With RPBE ΔSCF on r2SCAN+rVV10 geometries, we obtain for a surface Ru atom (bonded to 2 H and 9 Ru, and to C of the adsorbate; 0.1 Å above the adsorbate-free surface's top heavy atom; one of 3 alike) beside intact adsorbed CF on Ru(0001), with a full layer of H in fcc hollows (coverage 0.99 per nm²) (remark: its lab check passed, but had no case like this; at best metastable, as a reacted form is lower; a bond of the surface opens) a Ru 3d5/2 core-level binding energy relative to EF (calibrated against one experimental peak) of 279.81 eV and a Ru 3d5/2 binding energy shift relative to the substrate peak of -0.18 eV.